Calculated properties

Zn interstitial near the amorphous Al₂O₃/amorphous InGaZn₄O₇ interface, 1.9 Å into the amorphous InGaZn4O7 from interface 1, bonded to 4 O at charge +2, Fermi level at the VBM of amorphous InGaZn4O7, against hcp Zn by DFT-r2SCAN (remark: one site in one model; includes a wider rearrangement of the stack; the defect moves or rebonds away from this site; not checked against measurements) → formation energy (charge +2) -2.95 eV
gaseous CoCl(CO), name: carbonylchlorocobalt by binary-encounter-Bethe (BEB) theory on Hartree-Fock orbitals with an ωB97M-V threshold (remark: not checked against measurements) → total electron-impact ionization cross section at 10 eV 0.0568 Å², total electron-impact ionization cross section at 12 eV 0.373 Å², total electron-impact ionization cross section at 15 eV 1.32 Å²